DFT results

According to LDA, MgCaSe<sub>2</sub> (R-3m) (remark: doubtful: it includes the strain energy of another functional's geometry) has a formation energy of -1.67 eV/atom.
According to r²SCAN, ZrCa<sub>6</sub>Se<sub>8</sub> (Fm-3m) (+2.4% (111) biaxial strain) (remark: without LO-TO splitting) has a highest zone-center phonon of 255 cm-1.
At the HSE06 level, Al<sub>3</sub>IrCa<sub>3</sub>Si<sub>2</sub> (P-62m) shows a theoretical band gap of 0.00 eV.
At the GW (G0W0@PBEsol) level, Cs2Bi2O5 (P1) shows a theoretical band gap of 2.88 eV.
According to r²SCAN, Al<sub>2</sub>GaInN<sub>4</sub> (P-42m) (at a pressure of 2.5 GPa) has a lattice constant a of 4.540 Å, a lattice constant c of 4.536 Å, a density of 5.232 g/cm³, a mean distance to the nearest neighbour of 1.935 Å, a shortest distance from Al to its first shell of neighbours of 1.901 Å and a longest distance from Al to its first shell of neighbours of 1.901 Å.
According to r²SCAN+D3(BJ)-ATM, HfHgCl<sub>6</sub> (R-3) (uniaxial [0001] strain of +3%) has an energy relative to the unstrained cell of 2.811 meV/atom and a uniaxial stress, positive in tension of 1.198 GPa.
At the MACE-MPA-0 (machine-learned potential) level, MoWNb<sub>4</sub> (P-3m1) shows an elastic constant C44 of 83.42 GPa, a Poisson's ratio (Hill average) of 0.402, a longitudinal speed of sound in a polycrystal of 5.243 km/s, a transverse speed of sound in a polycrystal of 2.126 km/s and an elastic Debye temperature of 276.8 K.
According to rVV10, MoZnS<sub>4</sub> (P2/c) has a volume of 21.0 Å³/atom.